Computed values

Formula; Theory; Result
Te adsorbed on free-standing single-layer 2H-MoS2; rev-vdW-DF2; charge state with the lowest formation energy at midgap E_F 0.00 e
substitutional Os on the Mo site in freestanding 2H-MoSe2 monolayer; rev-vdW-DF2; charge state with the lowest formation energy at midgap E_F 0.00 e
substitutional P on the S site in freestanding 2H-WS2 monolayer; rev-vdW-DF2; charge state with the lowest formation energy at midgap E_F -1 e
2% biaxially compressed free-standing ML 2H-WSe2 containing one N_Se defect; dielectric-dependent range-separated hybrid r²SCAN; "charge state with the lowest formation energy at midgap E_F -1 e; most positive thermodynamically stable charge 0.00 e; most negative stable charge state -1 e"